At the PET-OMat-S (machine-learned potential) level, GaIn$_{5}$Y$_{6}$ in #65 shows a lowest Γ-point phonon frequency excluding acoustic modes (imaginary reported as negative) of 28.43 1/cm.
At the DFT (PBEsol) level, a neutral Ba vacancy in Ba2Au3Sn4As in P-4m2 (30-atom cell, from the pure elements) (remark: doubtful) shows an energy of formation of 3.6 eV.
According to PET-OMat-S (machine-learned potential), a neutral vacancy on the ruthenium sublattice in PdRuZr$_{2}$ in #123 (32-atom cell, from the pure elements) has an energy of formation of 1.6 eV.
According to DD-RSH-CAM, Al$_{2}$Ga$_{2}$Mn$_{3}$O$_{12}$Y in #12 (remark: not the ground state) has a net magnetic moment μ of 0.6 μB per atom.
According to r2SCAN+SOC, Mo$_{5}$NbW$_{6}$ in #71 has a density of states within about 0.4 eV of the Fermi energy of 0.446 states/eV per atom.
According to r2SCAN+D3(BJ)+SOC, S$_{7}$Ta$_{2}$TeW$_{2}$ in #156 has a density of states within about 0.4 eV of the Fermi energy of 0.336 states/eV per atom.
At the optPBE-vdW level, a substitutional mercury impurity at the aluminum site in Al$_{3}$Au$_{7}$ in #186 (1 in 12) shows a density of states within about 0.4 eV of the Fermi energy of 0.284 states/eV per atom.
At the r2SCAN meta-GGA level, W2Mo2Si6GeC9 in Cm (far pair) shows a density of states within about 0.4 eV of the Fermi energy of 0.363 states/eV per atom.
At the DFT (PBEsol) level, Hg$_{2}$MgSe$_{2}$Te$_{3}$Zn$_{2}$ in #1 shows a conduction-band effective mass of 0.04 m_0.
According to r2SCAN+D4, AgAsGa$_{2}$Se$_{2}$ in #119 has a conduction-band effective mass of 0.06 m_0.
At the DFT-LDA level, Ge substituting for P (site 1 of 2) in Al2NP in Cm (1 in 8) (remark: doubtful) shows a total spin moment m$_{s}$ of the cell of 0.003 μB and a largest local magnetic moment (spin contribution) of 0.000 μB.
According to DFT-LDA, LaMgSn in #139 has a calculated bandgap of 0.0 eV.
At the optPBE-vdW level, the (001) facet of CoMo$_{5}$Ta$_{6}$ in #71 (6.7 Å film) shows a density of states within about 0.2 eV of the Fermi energy of 1.092 states/eV per atom, a near-E$_{F}$ spin polarization of -3.46 % and a largest local magnetic moment (spin contribution) of 1.024 μB.
According to r2SCAN meta-GGA, Mg$_{2}$S$_{2}$SeZn in #36 has a hole conductivity effective mass (directional harmonic mean) of 0.664 m_0.
According to DFT (PBEsol), Ti3CrMn4 in P4/mmm (remark: doubtful: the average over energy may be far from the value at the Fermi level itself, and can even change the other way) has a density of states within about 0.4 eV of the Fermi energy of 0.878 states/eV per atom.
According to PET-MAD-S 1.6 (machine-learned potential), the neutral niobium self-interstitial in CaNb$_{3}$O$_{8}$ in #8 (36-atom cell, from the pure elements) has an energy of formation of 1.1 eV.
According to DFT (PBEsol), BrCl$_{5}$Hf$_{2}$K$_{2}$ in #38 (remark: doubtful) has a density of states within about 0.4 eV of the Fermi energy of 0.350 states/eV per atom.
According to DFT (PBEsol), a substitutional indium impurity at the magnesium site (14-fold site) in Ca$_{2}$Mg$_{3}$Y in #123 (1 in 12) has an energy of substitution of -1.1 eV.
According to DFT-LDA, a substitutional iridium impurity at the tin site in O$_{4}$SnSr$_{2}$ in #138 (1 in 4) (remark: doubtful: it includes the strain energy of another functional's geometry) has an energy of substitution of 2.9 eV.
At the r2SCAN meta-GGA level, a (001)-oriented film of AgCl$_{2}$Cs (about 11 Å thick, with Au for the outermost Ag) shows an electron affinity (EA) of 3.3 eV.
According to DFT-LDA, a substitutional rhenium impurity at the silicon site (4-fold site) in benitoite-type BaO$_{9}$Si$_{4}$ (1 in 8) has a total spin moment m$_{s}$ of the cell of 1 μB and a largest local magnetic moment (spin contribution) of 0.740 μB.
According to MN15-L, Rh substituting for Si (6-fold site) in Pt2Si3 in P63/mmc (1 in 18) has a density of states within about 0.4 eV of the Fermi energy of 0.291 states/eV per atom.
At the HSE12 level, a sheet of PtSSe in C2/m (1 layer) shows an ionization potential (IP) of 6.6 eV.
According to r2SCAN meta-GGA, a substitutional scandium impurity at the titanium site in Mo$_{2}$O$_{6}$TiV in #146 (1 in 4) (remark: doubtful: the cells may differ in a second way, such as a distortion that only some of them made, so their differences needn't come from the stated change) has an energy of substitution of -1.6 eV.